{"formula": "monoclinic SnOF₂", "sg": "P2₁", "xc": "r2SCAN shifted to the HSE06 gap", "onset of direct absorption at 1 per μm [eV]": 3.41, "theoretical onset above band gap [eV]": 0.26, "onset of direct absorption at 10 per μm [eV]": 4.98, "direct absorption at 589 nm [per μm]": 0.00, "efficiency of an ideal solar cell 0.5 μm thick by direct absorption [%]": 1.8}
{"formula": "SrLaReN4", "sg": "P21/m", "xc": "r2SCAN shifted to the HSE06 gap", "onset of direct absorption at 1 per μm [eV]": 3.44, "theoretical onset above band gap [eV]": 0.14, "onset of direct absorption at 10 per μm [eV]": 3.86, "direct absorption at 589 nm [per μm]": 0.00, "efficiency of an ideal solar cell 0.5 μm thick by direct absorption [%]": 1.6}
{"formula": "rhombohedral Cs₃Y₂Br₉", "sg": "R3̄c", "xc": "r2SCAN+rVV10 shifted to the HSE06 gap", "onset of direct absorption at 1 per μm [eV]": 5.31, "theoretical onset above band gap [eV]": 0.22, "onset of direct absorption at 10 per μm [eV]": 5.37, "direct absorption at 589 nm [per μm]": 0.00, "efficiency of an ideal solar cell 0.5 μm thick by direct absorption [%]": 0.0}
{"formula": "monoclinic LiCdCl₃", "sg": "P2₁/m", "xc": "r2SCAN+rVV10 shifted to the HSE06 gap", "onset of direct absorption at 1 per μm [eV]": 5.41, "theoretical onset above band gap [eV]": 0.20, "onset of direct absorption at 10 per μm [eV]": 6.03, "direct absorption at 589 nm [per μm]": 0.00, "efficiency of an ideal solar cell 0.5 μm thick by direct absorption [%]": 0.0}
{"formula": "triclinic MnTa₃(PO₄)₆", "sg": "P1", "xc": "r2SCAN+U shifted to the HSE06 gap", "onset of direct absorption at 1 per μm [eV]": 4.20, "theoretical onset above band gap [eV]": 1.17, "onset of direct absorption at 10 per μm [eV]": 6.01, "direct absorption at 589 nm [per μm]": 0.00, "efficiency of an ideal solar cell 0.5 μm thick by direct absorption [%]": 0.5}
{"formula": "La2SeS2", "sg": "Immm", "xc": "r2SCAN+rVV10 shifted to the HSE06 gap", "onset of direct absorption at 1 per μm [eV]": 3.29, "theoretical onset above band gap [eV]": 0.31, "onset of direct absorption at 10 per μm [eV]": 3.53, "direct absorption at 589 nm [per μm]": 0.00, "efficiency of an ideal solar cell 0.5 μm thick by direct absorption [%]": 2.1}
{"formula": "tetragonal RbTlUO₄", "sg": "I4mm", "xc": "r2SCAN shifted to the HSE06 gap+SOC", "onset of direct absorption at 1 per μm [eV]": 3.79, "theoretical onset above band gap [eV]": 0.57, "onset of direct absorption at 10 per μm [eV]": 4.43, "direct absorption at 589 nm [per μm]": 0.00, "efficiency of an ideal solar cell 0.5 μm thick by direct absorption [%]": 0.4}
{"formula": "orthorhombic BaV(BF₄)F₆", "sg": "Pnma", "xc": "r2SCAN shifted to the HSE06 gap", "onset of direct absorption at 1 per μm [eV]": 4.91, "theoretical onset above band gap [eV]": 0.10, "onset of direct absorption at 10 per μm [eV]": 5.67, "direct absorption at 589 nm [per μm]": 0.00, "efficiency of an ideal solar cell 0.5 μm thick by direct absorption [%]": 0.0}